1. Ag2CuSn in P-6m2, hexagonal: PET-MAD-S 1.6 (machine-learned potential) formation energy from the elements 0.24 eV atom⁻¹
2. TaTiSi2 in R-3m, rhombohedral: revPBE (remark: doubtful: it includes the strain energy of another functional's geometry) formation energy from the elements -0.25 eV atom⁻¹
3. LaLuS3 in C2/m, monoclinic: MACE-MPA-0 (machine-learned potential) formation energy from the elements -2.02 eV atom⁻¹
4. SrZn2PAs in P3m1, trigonal: DFT-LDA formation energy from the elements -0.69 eV atom⁻¹
5. Mg2Cd3Sn3O8 in P4mm, tetragonal: optB88-vdW (remark: doubtful: it includes the strain energy of another functional's geometry) formation energy from the elements -1.47 eV atom⁻¹
6. Cu3In5Sn3Sb in Amm2, orthorhombic: DFT (PBEsol) formation energy from the elements 0.03 eV atom⁻¹
7. CdSnBr4 in C2/m, monoclinic: DFT-LDA formation energy from the elements -1.09 eV atom⁻¹
8. ScSbS3, free-standing 2D crystal: PET-MAD-S 1.6 (machine-learned potential) formation energy from the elements -1.17 eV atom⁻¹